r²SCAN+rVV10 gives Ca3HoSb3 in Cc an effective mass of electrons at an angle of 17° to the normal of the (100) plane of 1.1 m₀, an electron effective mass along b of 1.1 m₀ and a me* at 17° from c of 1.9 m₀. r2SCAN predicts that Na2CeCuF8 in P-1 has an effective electron mass in the a direction of 5.6 m₀. r²SCAN+rVV10 gives AgAl2Te3Br in Cm an electron effective mass along b of 0.16 m₀, a me* at 7° from c of 0.91 m₀ and an effective mass of electrons at an angle of 7° to the normal of the (100) plane of 2.7 m₀. r²SCAN+rVV10 gives C8H12I2N4Se2 in P-1 an electron effective mass at 11° from [1−11] of 4.7 m₀, an electron mass 19° off the a-axis of 12 m₀ and an electron effective mass at 7° from [011] of 38 m₀. r2SCAN gives HNaO6V2 in C2/c a me* at 3° from c of 2.1 m₀, an electron effective mass along b of 4.8 m₀ and an effective mass of electrons at an angle of 3° to the normal of the (100) plane of 8.1 m₀. r²SCAN+rVV10 predicts that Ag2Zn2Cl7 in C2/m has an electron effective mass along b of 0.93 m₀, an effective mass of electrons at an angle of 11° to the normal of the (100) plane of 4.7 m₀ and a me* at 11° from c of 16 m₀. r²SCAN+rVV10 gives S3SeTc2 in P-1 an electron effective mass at 22° from [01−1] of 0.79 m₀, an electron mass 13° off the a-axis of 1.8 m₀ and a me* at 21° from the ab-plane normal of 5.5 m₀. r2SCAN predicts that Mg3Nb2O8 in C2/m has a me* at 15° from c of 2.5 m₀, an electron effective mass along b of 6.2 m₀ and an effective mass of electrons at an angle of 15° to the normal of the (100) plane of 7.7 m₀. r²SCAN+rVV10 predicts that C5H8FNO2 in P2_12_12_1 has a conduction-band effective mass along c of 1.7 m₀, an effective electron mass in the a direction of 2.2 m₀ and an electron effective mass along b of 2.4 m₀. r²SCAN+rVV10 gives BeF4H8N2 in Pnma a conduction-band effective mass along c of 0.56 m₀, an electron effective mass along b of 0.56 m₀ and an effective electron mass in the a direction of 0.59 m₀. r2SCAN predicts that Ca3O6RhY in R-3c has an in-plane (ab) electron effective mass of 5.3 m₀ and a conduction-band effective mass along c of 4.4 m₀. r2SCAN gives MgZr2F10 in C2/c an electron mass 3° off the a-axis of 2.7 m₀ and a me* at 3° from the ab-plane normal of 7.5 m₀.